Within r2SCAN, Ca2Ni3AuGe4 in P-4m2 is found to have a C11 of 166 GPa, a C12 of 49.7 GPa, a C13 of 86.3 GPa, a C33 of 169 GPa, a C44 of 44.6 GPa and a C66 of 24.6 GPa.
Within r2SCAN, BaScMgPt2 in I-4m2 is found to have an interband imaginary permittivity ε″ at 0.5 eV of 37, an interband imaginary permittivity ε″ at 0.75 eV of 39, an interband imaginary permittivity ε″ at 1 eV of 37, an interband imaginary permittivity ε″ at 1.25 eV of 23, an interband imaginary permittivity ε″ at 1.5 eV of 20 and an interband imaginary permittivity ε″ at 2 eV of 12.
Ba4Pa3VO12 in Im-3m was studied in HSE06, where its computed electronic band gap equals 0.2 eV.
Within r2SCAN, Ti2Nb4C3Sb3 in C2/c is found to have an electronic DOS at the Fermi energy of 0.32 per eV per atom.
AcPtAl4Si2 in P4/mmm was studied in r2SCAN, where its heat of formation equals -0.7 eV atom⁻¹.
Within r2SCAN, Sc7Ni3 in P63mc is found to have an occupation n_3d per Sc atom of 1.9, a band center ε_3d − EF of occupied Sc states of -1.43 eV, an occupation n_3d per Ni atom of 8.9 and a band center ε_3d − EF of occupied Ni states of -2.26 eV.
Within r2SCAN, Pt2AgSn in P4/mmm is found to have a heat of formation of -0.2 eV atom⁻¹.
Ge2ON2 in Imm2 was studied in r2SCAN, where its E(VB) − E(VB−1) equals 0.70 eV.
Within r2SCAN, NiRu3As8 in P2/m is found to have a reflectivity for light of wavelength 450 nm of 47 %, a reflectivity for light of wavelength 550 nm of 46 %, a reflectivity for light of wavelength 633 nm of 45 % and a reflectivity for light of wavelength 650 nm of 44 %.
Within r²SCAN+rVV10, CdZn2Te3 in Cc is found to have a C11 of 81.1 GPa, a C12 of 35.6 GPa, a C13 of 29.7 GPa, a C22 of 81.7 GPa, a C23 of 30.0 GPa and a C33 of 85.2 GPa.
Within r2SCAN, NbVMo2 in Pmma is found to have a mean atomic volume of 16 Å^3/atom.
Within r2SCAN, Na2Pt3Ga in R-3m is found to have a magnitude of CQ(Ga) of 43.5 MHz and a highest Ga NQR frequency of 21.7 MHz.
Within r2SCAN, TlNiPuS3 in Cmcm is found to have a mean atomic volume of 24 Å^3/atom.
Within r²SCAN+rVV10 shifted to the HSE06 gap, Sr2AuP in R3m is found to have a refractive index extrapolated to infinite wavelength of 3.02, an ε_inf of 9.10, a refractive index n (λ = 589 nm) of 3.18, a long-wavelength refractive-index anisotropy of 0.515, a birefringence (λ = 589 nm) of 0.647 and a direct-transition absorption onset at α = 1 × 10⁴ cm⁻¹ of 1.00 eV.
TiNi9Si2 in P4/mmm was studied in r2SCAN, where its electronic DOS at the Fermi energy equals 0.40 per eV per atom.
Within r2SCAN, BiGaSeO6 in P-31c is found to have a compression modulus of 159 GPa.